{"formula": "hexagonal gallium(III) nitride", "case": "S substitutional on N paired with a vacancy on the N sublattice, charge +1, spin 1/2, about C1 symmetry, nucleus: Ga with 3 N at 1.93 to 1.98 Å, 3.09 Å from the atom with the most spin", "xc": "PBEsol on HSE06 geometries", "quadrupole coupling eQVzz/h of ⁶⁹Ga [MHz]": 33.4, "net spin on the atom (in its Voronoi cell) [electrons]": 0.150}
{"formula": "beta-gallium(III) oxide", "case": "Be substitutional on Ga paired with the Li interstitial, charge +1, spin 1/2, on the Ga site with 4 O at a mean 1.84 Å, about Cs symmetry, nucleus: Ga with 4 O at 1.82 to 1.89 Å, 4.25 Å from the atom with the most spin, mean of 2 alike", "xc": "PBEsol on HSE06 geometries", "quadrupole coupling eQVzz/h of ⁶⁹Ga [MHz]": 19.2, "net spin on the atom (in its Voronoi cell) [electrons]": 0.001}
{"formula": "InGaZnO4", "sg": "P2/m", "case": "N on O's site next to N on O's site, Ga and Zn ordered in rows, charge -1, spin 1/2, on the O site with 2 Ga and 2 Zn at a mean 2.03 Å and the O site with 2 Ga and 2 Zn at a mean 2.03 Å, about C1 symmetry, nucleus: Ga with 4 O at 1.87 to 2.19 Å and 1 N at 1.91 Å, 1.91 Å from the atom with the most spin", "xc": "HSE06", "quadrupole coupling eQVzz/h of ⁶⁹Ga [MHz]": -21.8, "field-gradient asymmetry η": 0.85, "net spin on the atom (in its Voronoi cell) [electrons]": -0.007, "net s spin on the atom (in its PAW sphere) [electrons]": -0.007, "net p spin on the atom (in its PAW sphere) [electrons]": -0.009, "net d spin on the atom (in its PAW sphere) [electrons]": 0.004}
{"formula": "argutite (germania)", "case": "Ga substitutional on Ge, charge 0, spin 1/2, about Cs symmetry, nucleus: Ga with 6 O at 1.88 to 2.06 Å, part of the defect, 2.06 Å from the atom with the most spin", "xc": "DD-PBE0 on HSE06 geometries", "quadrupole coupling eQVzz/h of ⁶⁹Ga [MHz]": -13.1, "net spin on the atom (in its Voronoi cell) [electrons]": -0.006}
{"formula": "MgO", "sg": "Fm-3m", "case": "Ga on Mg's site next to a vacancy of Mg, charge +1, spin 1, about C2v symmetry, nucleus: Ga with 6 O at 1.97 to 2.10 Å, part of the defect, 3.57 Å from the atom with the most spin", "xc": "r2SCAN on HSE06 geometries", "quadrupole coupling eQVzz/h of ⁶⁹Ga [MHz]": -6.83, "net spin on the atom (in its Voronoi cell) [electrons]": -0.001}
{"formula": "bixbyite indium(III) oxide", "sg": "Ia-3, cubic", "case": "Ga substitutional on In paired with the F interstitial, charge 0, spin 1/2, on the In site with 6 O at a mean 2.18 Å, about C1 symmetry, nucleus: Ga with 6 O at 1.93 to 2.12 Å, part of the defect, 1.95 Å from the atom with the most spin", "xc": "DD-PBE0 on HSE06 geometries", "quadrupole coupling eQVzz/h of ⁶⁹Ga [MHz]": -20.6, "net spin on the atom (in its Voronoi cell) [electrons]": -0.009}
{"formula": "HfZrO4", "sg": "Pc", "case": "Ga on Hf's site next to Ta on Hf's site, polar orthorhombic phase, Hf and Zr in alternate (001) planes, charge +1, spin 1/2, about C1 symmetry, nucleus: Ga with 6 O at 1.97 to 2.05 Å, part of the defect, 2.02 Å from the atom with the most spin", "xc": "HSE06", "remark": "a lower, rearranged state exists", "quadrupole coupling eQVzz/h of ⁶⁹Ga [MHz]": 13.2, "field-gradient asymmetry η": 0.55, "net spin on the atom (in its Voronoi cell) [electrons]": -0.009, "net s spin on the atom (in its PAW sphere) [electrons]": -0.005, "net p spin on the atom (in its PAW sphere) [electrons]": -0.007}